Simulation summary

We ran r²SCAN on NdGd(BO3)2 (space group P21/m) and found that its r2SCAN full-QHA average linear CTE at 300 K is 14.2 10⁻⁶/K and its degree of cancellation of the positive thermal expansivity contribution by negative-γ phonon modes at T = 300 K (r2SCAN meta-GGA) is 0.0 %.

We ran r2SCAN+rVV10 on Cs3Au3Sb2 (space group R-3m) and found that its heat of formation is -0.55 eV/atom.